Simulation summary

r²SCAN gives WTi<sub>2</sub>Si<sub>2</sub>Ge<sub>4</sub> in #5 a mean distance from Ge to its 10 nearest neighbours of 2.719 Å and a mean distance from Si to its 10 nearest neighbours of 2.712 Å.